Crystal	Space group	Method	Mean atomic volume [Å^3/atom]
In₂TiZr₂	C2/m	r2SCAN meta-GGA	21
SnMn₂S₄	Fd3̄m	r2SCAN meta-GGA	21
Ga₃Pd₄MgBa₂	P4̄m2	r2SCAN meta-GGA	22
Mn₂NiO₆	P3̄1m	r2SCAN+U+rVV10	10
Zn₄CuTi₅	Pmma	r2SCAN meta-GGA	15
Na2PdSeS	Cmc21	r2SCAN meta-GGA	21
TlAlC₂O₆	R3̄	r2SCAN meta-GGA	12
IrRuZrHf	F4̄3m	r2SCAN meta-GGA	17
Sr₂OBrCl	C2/m	r2SCAN+rVV10	27
C₁₈H₄₂N₄O₄	P1̄	r2SCAN+rVV10	7
KPu2SnBr8	P2/m	r2SCAN+rVV10	36
AlPd₉Ti₂	P4/mmm	r2SCAN meta-GGA	15